crystal  system  method  remark  result
an extra C atom in amorphous Al60Ti40  in one cell, at the highest saddle of the easiest endless path, with nearby atoms Al 1.94, Ti 2.01, Ti 2.01, Ti 2.07, Al 2.13 Å away, without zero-point energy  RPBE on rescaled r2SCAN geometries  not checked against measurements; for H in metallic glasses such barriers are mostly above the measured ones; a learned potential made the glass  activation energy for carbon permeation per atom, relative to diamond 0.78 eV; diffusivity activation energy (E_a) 1.83 eV
excess bromine atom in a-Ta36Si14N50  avg. over cells, w/o ZPE  PBEsol on rescaled r2SCAN geometries  not checked against measurements; one hop may have a higher saddle; an unconverged hop may be higher; leaves out a cell with no converged saddle; for H in metallic glasses such barriers are mostly above the measured ones; a learned potential made the glass  permeability activation energy E_Φ per atom referenced to Br2(g) 3.33 eV